Crystal & Space group & Case & measured & Method & Remark & Result \\
\hline
CuPt-ordered GaAs$_{0.5}$Sb$_{0.5}$ & - & constrained to the Al$_2$AsSb lattice & unstrained GaAs0.5Sb0.5 (alloy, F-43m): band gap 0.81 eV & r2SCAN meta-GGA & - & theoretical bandgap 0.0 eV \\
Ti2Au3In3 & Amm2 & on the lattice of Hf2Au3In3 & - & r2SCAN meta-GGA & - & theoretical bandgap 0.0 eV \\
Mg$_4$P$_2$Se & P4/mmm, #123 & - & - & DFT-LDA & doubtful: the cell is unstable against strain in DFT & elastic stiffness constant C$_{11}$ 126.7 GPa; elastic stiffness constant C$_{12}$ 20.75 GPa; elastic stiffness constant C$_{13}$ 26.46 GPa; elastic stiffness constant C$_{33}$ 149.6 GPa; elastic stiffness constant C$_{44}$ 30.97 GPa \\
FeCo$_2$Ni & I4/mmm, #139 & - & - & SevenNet-l3i5 (machine-learned potential) & - & lowest optical phonon frequency at Γ (imaginary shown as negative) 158.7 cm⁻¹ \\